Relaxed structures from a DFT study of Mg at the Σ9 (114)[1-10] symmetric tilt grain boundary in fcc Ir

They can include metastable forms and reference structures, such as a clean host or a free molecule. Learned potentials proposed many of the starting structures, and made any amorphous part.

A slab (199 Ir and 1 Mg atoms), relaxed in r2SCAN with the first 36 atoms held:
200
Lattice="10.8752 0 0 5.4376 11.5349 0 0 0 35.73" pbc="T T F"
Ir 2.04 4.224 15.573
Ir 4.759 4.224 15.573
Ir 7.477 4.224 15.573
Ir 10.196 4.224 15.573
Ir 6.118 8.422 16.151
Ir 8.837 8.422 16.151
Ir 11.555 8.422 16.151
Ir 14.274 8.422 16.151
Ir 2.04 1.862 16.715
Ir 4.759 1.862 16.715
Ir 7.477 1.862 16.715
Ir 10.196 1.862 16.715
Ir 4.759 6.303 17.214
Ir 7.477 6.303 17.214
Ir 10.196 6.303 17.214
Ir 12.915 6.303 17.214
Ir 4.759 9.906 17.844
Ir 7.477 9.906 17.844
Ir 10.196 9.906 17.844
Ir 12.915 9.906 17.844
Ir 3.399 4.138 17.882
Ir 6.118 4.138 17.882
Ir 8.837 4.138 17.882
Ir 11.555 4.138 17.882
Ir 0.68 0.536 18.513
Ir 3.399 0.536 18.513
Ir 6.118 0.536 18.513
Ir 8.837 0.536 18.513
Ir 6.118 7.629 19.012
Ir 8.837 7.629 19.012
Ir 11.555 7.629 19.012
Ir 14.274 7.629 19.012
Ir 2.04 2.655 19.575
Ir 4.759 2.655 19.575
Ir 7.477 2.655 19.575
Ir 10.196 2.655 19.575
Ir 3.401 1.843 6.5
Ir 6.12 1.843 6.5
Ir 8.838 1.843 6.5
Ir 11.557 1.843 6.5
Ir 7.48 11.047 7.016
Ir 10.199 11.047 7.016
Ir 12.917 11.047 7.016
Ir 15.636 11.047 7.016
Ir 2.042 4.011 7.608
Ir 4.76 4.011 7.608
Ir 7.479 4.011 7.608
Ir 10.198 4.011 7.608
Ir 6.119 8.863 7.998
Ir 8.838 8.863 7.998
Ir 11.557 8.863 7.998
Ir 14.276 8.863 7.998
Ir 2.041 1.548 8.663
Ir 4.759 1.548 8.663
Ir 7.478 1.548 8.663
Ir 10.197 1.548 8.663
Ir 3.401 6.06 8.781
Ir 6.12 6.06 8.781
Ir 8.839 6.06 8.781
Ir 11.558 6.06 8.781
Ir 7.479 10.556 9.518
Ir 10.198 10.556 9.518
Ir 12.917 10.556 9.518
Ir 15.636 10.556 9.518
Ir 3.4 3.508 9.859
Ir 6.119 3.508 9.859
Ir 8.838 3.508 9.859
Ir 11.556 3.508 9.859
Ir 4.759 7.959 10.163
Ir 7.478 7.959 10.163
Ir 10.196 7.959 10.163
Ir 12.915 7.959 10.163
Ir 0.681 0.903 10.875
Ir 3.4 0.903 10.875
Ir 6.119 0.903 10.875
Ir 8.838 0.903 10.875
Ir 4.759 5.462 11.095
Ir 7.478 5.462 11.095
Ir 10.197 5.462 11.095
Ir 12.915 5.462 11.095
Ir 6.119 9.915 11.723
Ir 8.838 9.915 11.723
Ir 11.556 9.915 11.723
Ir 14.275 9.915 11.723
Ir 2.041 2.856 12.109
Ir 4.759 2.856 12.109
Ir 7.478 2.856 12.109
Ir 10.197 2.856 12.109
Ir 6.119 7.391 12.469
Ir 8.837 7.391 12.469
Ir 11.556 7.391 12.469
Ir 14.275 7.391 12.469
Ir 2.041 0.29 13.168
Ir 4.759 0.29 13.168
Ir 7.478 0.29 13.168
Ir 10.197 0.29 13.168
Ir 3.399 4.801 13.339
Ir 6.118 4.801 13.339
Ir 8.837 4.801 13.339
Ir 11.556 4.801 13.34
Ir 4.759 9.324 14.005
Ir 7.478 9.324 14.005
Ir 10.197 9.324 14.005
Ir 12.916 9.324 14.005
Ir 3.4 2.228 14.401
Ir 6.118 2.228 14.401
Ir 8.837 2.228 14.401
Ir 11.556 2.228 14.401
Ir 4.759 6.699 14.641
Ir 7.478 6.699 14.642
Ir 10.196 6.699 14.641
Ir 12.915 6.699 14.641
Ir 6.117 11.208 15.567
Ir 8.836 11.207 15.567
Ir 11.555 11.21 15.565
Ir 14.274 11.206 15.567
Ir 4.757 5.436 20.163
Ir 7.477 5.436 20.164
Ir 10.196 5.441 20.156
Ir 12.914 5.441 20.157
Ir 6.117 9.985 20.153
Ir 8.835 9.987 20.152
Ir 11.555 9.986 20.152
Ir 14.274 9.986 20.152
Ir 0.68 0.927 21.084
Ir 3.397 0.929 21.083
Ir 6.118 0.927 21.08
Ir 8.839 0.929 21.083
Ir 4.759 7.993 21.325
Ir 7.477 7.992 21.325
Ir 10.195 7.993 21.327
Ir 12.916 7.993 21.327
Ir 3.394 3.55 21.737
Ir 6.119 3.551 21.725
Ir 8.843 3.55 21.737
Ir 11.556 3.559 21.718
Ir 7.478 10.566 22.385
Ir 10.198 10.566 22.383
Ir 12.913 10.566 22.383
Ir 15.633 10.566 22.385
Ir 3.4 6.057 22.558
Ir 6.119 6.056 22.562
Ir 8.837 6.057 22.558
Ir 11.556 6.058 22.56
Ir 2.04 1.617 23.254
Ir 4.757 1.622 23.252
Ir 7.48 1.622 23.252
Ir 10.196 1.617 23.254
Ir 6.118 8.622 23.617
Ir 8.838 8.619 23.616
Ir 11.556 8.621 23.621
Ir 14.274 8.619 23.616
Ir 2.04 4.14 23.997
Ir 10.197 4.14 23.997
Ir 4.761 4.152 24.006
Ir 7.475 4.152 24.006
Ir 6.118 11.228 24.633
Ir 8.838 11.218 24.629
Ir 11.555 11.234 24.631
Ir 14.273 11.219 24.629
Ir 4.757 6.672 24.855
Ir 7.481 6.673 24.855
Ir 10.209 6.666 24.86
Ir 12.904 6.666 24.861
Ir 3.401 2.191 25.541
Ir 8.836 2.191 25.542
Ir 6.118 2.198 25.559
Ir 11.556 2.206 25.58
Ir 4.758 9.262 25.861
Ir 7.478 9.263 25.862
Ir 10.197 9.291 25.866
Ir 12.914 9.292 25.867
Ir 3.391 4.791 26.221
Ir 6.119 4.791 26.212
Ir 8.847 4.791 26.222
Ir 11.557 4.806 26.239
Ir 2.041 0.29 26.942
Ir 4.758 0.312 26.934
Ir 7.48 0.312 26.934
Ir 10.198 0.29 26.942
Ir 6.118 7.317 27.067
Ir 8.846 7.302 27.069
Ir 11.556 7.287 27.077
Ir 14.266 7.301 27.07
Ir 2.06 3.074 27.689
Ir 4.753 3.087 27.721
Ir 7.485 3.088 27.721
Ir 10.179 3.073 27.689
Ir 6.119 9.798 28.104
Ir 8.829 9.786 28.116
Ir 11.556 9.757 28.121
Ir 14.285 9.785 28.116
Ir 3.509 5.294 28.707
Ir 6.12 5.28 28.747
Ir 8.731 5.296 28.707
Mg 11.558 5.162 29.111
Ir 4.751 7.634 29.23
Ir 7.487 7.634 29.23
Ir 10.185 7.701 29.211
Ir 12.928 7.702 29.211

A slab (200 Ir and 1 Mg atoms), relaxed in r2SCAN with the first 36 atoms held:
201
Lattice="10.8752 0 0 5.4376 11.5349 0 0 0 35.73" pbc="T T F"
Ir 2.04 4.224 15.573
Ir 4.759 4.224 15.573
Ir 7.477 4.224 15.573
Ir 10.196 4.224 15.573
Ir 6.118 8.422 16.151
Ir 8.837 8.422 16.151
Ir 11.555 8.422 16.151
Ir 14.274 8.422 16.151
Ir 2.04 1.862 16.715
Ir 4.759 1.862 16.715
Ir 7.477 1.862 16.715
Ir 10.196 1.862 16.715
Ir 4.759 6.303 17.214
Ir 7.477 6.303 17.214
Ir 10.196 6.303 17.214
Ir 12.915 6.303 17.214
Ir 4.759 9.906 17.844
Ir 7.477 9.906 17.844
Ir 10.196 9.906 17.844
Ir 12.915 9.906 17.844
Ir 3.399 4.138 17.882
Ir 6.118 4.138 17.882
Ir 8.837 4.138 17.882
Ir 11.555 4.138 17.882
Ir 0.68 0.536 18.513
Ir 3.399 0.536 18.513
Ir 6.118 0.536 18.513
Ir 8.837 0.536 18.513
Ir 6.118 7.629 19.012
Ir 8.837 7.629 19.012
Ir 11.555 7.629 19.012
Ir 14.274 7.629 19.012
Ir 2.04 2.655 19.575
Ir 4.759 2.655 19.575
Ir 7.477 2.655 19.575
Ir 10.196 2.655 19.575
Ir 3.4 1.846 6.499
Ir 6.121 1.84 6.499
Ir 8.837 1.84 6.499
Ir 11.558 1.846 6.499
Mg 12.917 6.815 6.645
Ir 10.2 11.049 7.016
Ir 15.635 11.049 7.016
Ir 7.48 11.057 7.015
Ir 12.918 11.059 7.009
Ir 2.042 4.034 7.559
Ir 4.769 4.009 7.594
Ir 7.479 4.009 7.604
Ir 10.19 4.009 7.594
Ir 11.548 8.825 7.982
Ir 14.285 8.825 7.982
Ir 6.123 8.86 7.994
Ir 8.835 8.86 7.994
Ir 7.478 1.547 8.666
Ir 10.202 1.55 8.666
Ir 2.041 1.552 8.667
Ir 4.755 1.55 8.666
Ir 3.437 6.066 8.781
Ir 6.127 6.06 8.789
Ir 8.833 6.06 8.789
Ir 11.522 6.066 8.782
Ir 7.479 10.551 9.512
Ir 10.199 10.563 9.514
Ir 12.916 10.552 9.498
Ir 15.634 10.562 9.513
Ir 3.396 3.521 9.843
Ir 11.561 3.521 9.843
Ir 6.115 3.51 9.852
Ir 8.841 3.51 9.852
Ir 4.76 7.965 10.168
Ir 7.478 7.966 10.162
Ir 10.196 7.965 10.168
Ir 12.915 7.968 10.17
Ir 0.685 0.904 10.879
Ir 3.396 0.904 10.879
Ir 6.118 0.901 10.874
Ir 8.839 0.901 10.874
Ir 4.766 5.458 11.111
Ir 7.478 5.462 11.093
Ir 10.19 5.457 11.111
Ir 12.916 5.461 11.098
Ir 6.118 9.915 11.72
Ir 8.838 9.915 11.719
Ir 11.557 9.913 11.715
Ir 14.274 9.913 11.715
Ir 2.041 2.86 12.098
Ir 4.762 2.856 12.105
Ir 7.478 2.852 12.108
Ir 10.194 2.856 12.105
Ir 6.119 7.393 12.471
Ir 8.837 7.393 12.471
Ir 11.557 7.388 12.469
Ir 14.274 7.389 12.469
Ir 2.041 0.292 13.168
Ir 4.759 0.289 13.167
Ir 7.478 0.29 13.164
Ir 10.198 0.289 13.167
Ir 3.4 4.799 13.342
Ir 6.122 4.8 13.343
Ir 8.833 4.8 13.343
Ir 11.555 4.798 13.342
Ir 4.76 9.323 14.004
Ir 7.478 9.326 14.005
Ir 10.196 9.323 14.005
Ir 12.916 9.325 14.004
Ir 3.399 2.23 14.4
Ir 6.118 2.228 14.399
Ir 8.838 2.228 14.399
Ir 11.557 2.23 14.4
Ir 4.76 6.699 14.643
Ir 7.478 6.699 14.643
Ir 10.195 6.699 14.643
Ir 12.915 6.699 14.642
Ir 6.118 11.21 15.568
Ir 8.837 11.21 15.567
Ir 11.555 11.206 15.566
Ir 14.274 11.206 15.566
Ir 4.758 5.439 20.162
Ir 7.477 5.439 20.16
Ir 10.195 5.439 20.162
Ir 12.914 5.439 20.16
Ir 6.118 9.987 20.154
Ir 8.836 9.986 20.154
Ir 11.555 9.987 20.154
Ir 14.274 9.987 20.154
Ir 0.68 0.93 21.085
Ir 3.399 0.93 21.085
Ir 6.118 0.93 21.085
Ir 8.837 0.93 21.085
Ir 4.759 7.993 21.326
Ir 7.478 7.993 21.326
Ir 10.196 7.992 21.326
Ir 12.915 7.993 21.326
Ir 3.4 3.554 21.722
Ir 6.118 3.554 21.722
Ir 8.837 3.554 21.722
Ir 11.556 3.554 21.722
Ir 7.477 10.566 22.387
Ir 10.196 10.566 22.387
Ir 12.915 10.566 22.387
Ir 15.634 10.566 22.387
Ir 3.4 6.055 22.56
Ir 6.119 6.055 22.56
Ir 8.837 6.055 22.56
Ir 11.556 6.055 22.56
Ir 2.04 1.621 23.258
Ir 4.759 1.621 23.258
Ir 7.478 1.621 23.258
Ir 10.197 1.621 23.258
Ir 6.119 8.621 23.618
Ir 8.837 8.621 23.618
Ir 11.556 8.621 23.618
Ir 14.275 8.621 23.618
Ir 2.04 4.145 24.004
Ir 4.759 4.145 24.004
Ir 7.478 4.145 24.004
Ir 10.197 4.145 24.004
Ir 6.118 11.227 24.632
Ir 8.837 11.227 24.632
Ir 11.555 11.227 24.632
Ir 14.274 11.227 24.632
Ir 4.759 6.668 24.853
Ir 7.478 6.668 24.853
Ir 10.197 6.668 24.853
Ir 12.916 6.668 24.853
Ir 3.399 2.189 25.564
Ir 6.118 2.189 25.564
Ir 8.837 2.189 25.564
Ir 11.555 2.188 25.564
Ir 4.759 9.273 25.868
Ir 7.478 9.273 25.868
Ir 10.197 9.273 25.868
Ir 12.916 9.273 25.868
Ir 3.4 4.786 26.21
Ir 6.119 4.786 26.21
Ir 8.838 4.786 26.21
Ir 11.557 4.786 26.21
Ir 2.042 0.29 26.947
Ir 4.761 0.29 26.946
Ir 7.479 0.29 26.946
Ir 10.198 0.29 26.947
Ir 6.119 7.313 27.065
Ir 8.837 7.313 27.065
Ir 11.556 7.313 27.065
Ir 14.275 7.313 27.065
Ir 2.041 3.092 27.73
Ir 4.76 3.092 27.73
Ir 7.479 3.092 27.73
Ir 10.197 3.092 27.73
Ir 6.119 9.776 28.119
Ir 8.838 9.776 28.119
Ir 11.557 9.776 28.119
Ir 14.276 9.776 28.119
Ir 3.401 5.277 28.711
Ir 6.12 5.277 28.711
Ir 8.839 5.277 28.711
Ir 11.558 5.277 28.711
Ir 4.76 7.607 29.228
Ir 7.479 7.607 29.228
Ir 10.197 7.607 29.228
Ir 12.916 7.607 29.228

A slab (199 Ir and 1 Mg atoms), relaxed in r2SCAN with the first 36 atoms held:
200
Lattice="10.8752 0 0 5.4376 11.5349 0 0 0 35.73" pbc="T T F"
Ir 2.04 4.224 15.573
Ir 4.759 4.224 15.573
Ir 7.477 4.224 15.573
Ir 10.196 4.224 15.573
Ir 6.118 8.422 16.151
Ir 8.837 8.422 16.151
Ir 11.555 8.422 16.151
Ir 14.274 8.422 16.151
Ir 2.04 1.862 16.715
Ir 4.759 1.862 16.715
Ir 7.477 1.862 16.715
Ir 10.196 1.862 16.715
Ir 4.759 6.303 17.214
Ir 7.477 6.303 17.214
Ir 10.196 6.303 17.214
Ir 12.915 6.303 17.214
Ir 4.759 9.906 17.844
Ir 7.477 9.906 17.844
Ir 10.196 9.906 17.844
Ir 12.915 9.906 17.844
Ir 3.399 4.138 17.882
Ir 6.118 4.138 17.882
Ir 8.837 4.138 17.882
Ir 11.555 4.138 17.882
Ir 0.68 0.536 18.513
Ir 3.399 0.536 18.513
Ir 6.118 0.536 18.513
Ir 8.837 0.536 18.513
Ir 6.118 7.629 19.012
Ir 8.837 7.629 19.012
Ir 11.555 7.629 19.012
Ir 14.274 7.629 19.012
Ir 2.04 2.655 19.575
Ir 4.759 2.655 19.575
Ir 7.477 2.655 19.575
Ir 10.196 2.655 19.575
Ir 3.401 1.843 6.5
Ir 6.119 1.843 6.5
Ir 8.838 1.843 6.5
Ir 11.557 1.843 6.5
Ir 7.479 11.047 7.016
Ir 10.198 11.047 7.016
Ir 12.917 11.047 7.016
Ir 15.636 11.047 7.016
Ir 2.041 4.011 7.608
Ir 4.76 4.011 7.608
Ir 7.479 4.011 7.608
Ir 10.198 4.011 7.608
Ir 6.119 8.862 7.997
Ir 8.838 8.862 7.997
Ir 11.557 8.862 7.998
Ir 14.276 8.862 7.997
Ir 2.041 1.548 8.662
Ir 4.759 1.548 8.663
Ir 7.478 1.548 8.663
Ir 10.197 1.548 8.662
Ir 3.401 6.06 8.78
Ir 6.12 6.06 8.78
Ir 8.839 6.06 8.78
Ir 11.558 6.06 8.78
Ir 7.479 10.556 9.517
Ir 10.198 10.556 9.517
Ir 12.917 10.556 9.517
Ir 15.635 10.556 9.517
Ir 3.4 3.508 9.859
Ir 6.119 3.508 9.859
Ir 8.838 3.508 9.859
Ir 11.556 3.507 9.859
Ir 4.759 7.959 10.163
Ir 7.478 7.959 10.163
Ir 10.196 7.959 10.163
Ir 12.915 7.959 10.163
Ir 0.681 0.903 10.875
Ir 3.4 0.902 10.875
Ir 6.119 0.902 10.875
Ir 8.838 0.902 10.875
Ir 4.759 5.462 11.095
Ir 7.478 5.462 11.095
Ir 10.197 5.462 11.094
Ir 12.915 5.462 11.095
Ir 6.119 9.915 11.723
Ir 8.838 9.915 11.723
Ir 11.556 9.915 11.723
Ir 14.275 9.915 11.723
Ir 2.041 2.856 12.109
Ir 4.759 2.856 12.109
Ir 7.478 2.855 12.109
Ir 10.197 2.856 12.109
Ir 6.119 7.391 12.469
Ir 8.838 7.391 12.469
Ir 11.556 7.391 12.469
Ir 14.275 7.391 12.469
Ir 2.041 0.29 13.168
Ir 4.76 0.29 13.168
Ir 7.478 0.29 13.169
Ir 10.197 0.29 13.168
Ir 3.4 4.801 13.339
Ir 6.118 4.801 13.339
Ir 8.837 4.801 13.339
Ir 11.555 4.801 13.339
Ir 4.759 9.324 14.005
Ir 7.478 9.324 14.005
Ir 10.197 9.324 14.005
Ir 12.916 9.324 14.005
Ir 3.4 2.228 14.401
Ir 6.119 2.228 14.401
Ir 8.837 2.229 14.401
Ir 11.556 2.228 14.402
Ir 4.759 6.699 14.642
Ir 7.478 6.699 14.642
Ir 10.197 6.699 14.642
Ir 12.915 6.699 14.642
Ir 6.117 11.208 15.567
Ir 8.836 11.209 15.567
Ir 11.554 11.208 15.567
Ir 14.275 11.209 15.568
Ir 4.758 5.441 20.15
Ir 7.477 5.442 20.165
Ir 10.195 5.44 20.15
Ir 12.914 5.433 20.155
Ir 6.119 9.987 20.152
Ir 8.835 9.987 20.152
Ir 11.55 9.988 20.158
Ir 14.279 9.988 20.158
Ir 0.683 0.929 21.088
Ir 3.397 0.929 21.088
Ir 6.117 0.933 21.086
Ir 8.838 0.933 21.085
Ir 4.761 7.988 21.325
Ir 7.477 7.996 21.334
Ir 10.193 7.988 21.325
Ir 12.915 7.992 21.325
Ir 3.399 3.55 21.726
Ir 6.121 3.557 21.714
Ir 8.834 3.557 21.714
Ir 11.556 3.551 21.725
Ir 7.477 10.566 22.389
Ir 10.199 10.563 22.375
Ir 12.915 10.567 22.383
Ir 15.631 10.563 22.375
Ir 6.114 6.049 22.558
Ir 8.842 6.049 22.558
Ir 3.397 6.055 22.555
Ir 11.559 6.055 22.554
Ir 2.04 1.614 23.282
Ir 4.756 1.623 23.258
Ir 7.478 1.621 23.262
Ir 10.199 1.623 23.258
Ir 6.121 8.63 23.622
Ir 8.835 8.629 23.622
Ir 11.553 8.626 23.618
Ir 14.277 8.627 23.618
Ir 2.039 4.145 24.007
Ir 4.761 4.146 23.998
Ir 10.193 4.147 23.997
Ir 7.477 4.151 23.998
Ir 6.133 11.229 24.644
Ir 8.822 11.229 24.643
Ir 11.552 11.225 24.612
Ir 14.278 11.225 24.612
Ir 4.763 6.676 24.844
Ir 7.478 6.666 24.847
Ir 10.193 6.676 24.844
Ir 12.916 6.674 24.846
Ir 3.392 2.18 25.573
Ir 6.11 2.18 25.564
Ir 8.844 2.181 25.564
Ir 11.563 2.18 25.574
Ir 4.778 9.287 25.878
Ir 7.478 9.291 25.887
Ir 10.177 9.287 25.878
Ir 12.916 9.274 25.864
Ir 3.408 4.803 26.196
Ir 6.118 4.779 26.2
Ir 8.839 4.779 26.2
Ir 11.548 4.803 26.196
Ir 4.793 0.263 26.919
Ir 10.165 0.264 26.92
Ir 7.479 0.285 26.953
Ir 6.12 7.287 27.054
Ir 8.834 7.287 27.054
Ir 11.556 7.322 27.06
Ir 14.275 7.322 27.06
Mg 2.041 0.497 27.467
Ir 4.737 3.093 27.723
Ir 7.478 3.086 27.723
Ir 10.219 3.093 27.723
Ir 2.04 3.242 27.768
Ir 11.556 9.776 28.123
Ir 14.277 9.777 28.123
Ir 6.092 9.706 28.152
Ir 8.864 9.706 28.152
Ir 3.427 5.309 28.716
Ir 6.126 5.261 28.703
Ir 8.832 5.261 28.703
Ir 11.531 5.31 28.717
Ir 4.759 7.628 29.229
Ir 7.478 7.615 29.228
Ir 10.198 7.628 29.228
Ir 12.916 7.584 29.235
